First-principles data

Al3Zr3C5 (P63/mmc), under 4.5 GPa
functional: r2SCAN
relative volume variation: -2.076 %

NbReTe4 (P3m1), under 3 GPa
functional: rev-vdW-DF2
relative volume variation: -7.534 %

GaSc3O6 (R3), under 4 GPa
functional: LDA
relative volume variation: -1.866 %

MnTe (P63/mmc), at 1 GPa
functional: PBEsol
relative volume variation: -2.422 %

AgZr2 (I4/mmm), under 4.5 GPa
functional: PBEsol
relative volume variation: -3.762 %

MoVS4 (P-6m2), at 2 GPa
functional: rev-vdW-DF2
relative volume variation: -3.799 %

HfSi3C4 (P3m1), at 1.5 GPa
functional: PBE
relative volume variation: -0.807 %

ZrAl2BaO6 (R32), under 3 GPa
functional: PBEsol
relative volume variation: -1.652 %

Hf3Zr3Al6C10 (P3m1), at 2.5 GPa
functional: PBE
relative volume variation: -1.219 %

ZnSnO2 (P4mm), at 6 GPa
functional: rev-vdW-DF2
relative volume variation: -16.13 %

GaN (P63/mmc), at 6 GPa
functional: rVV10
relative volume variation: -13.23 %

TiSnPb2O6 (P4/mmm), under 12 GPa
functional: PBEsol
relative volume variation: -5.799 %

MoCrN2 (P-3m1), under 2 GPa
functional: PBE
remark: doubtful
relative volume variation: -0.564 %

ScGaLa2O6 (P4/mmm), under 10 GPa
functional: LDA
relative volume variation: -4.498 %

Os2ScY4Mg (R-3m), under 4.5 GPa
functional: PBE
relative volume variation: -4.740 %

TaKO2S (P4/mmm), under 5 GPa
functional: PBE
relative volume variation: -3.414 %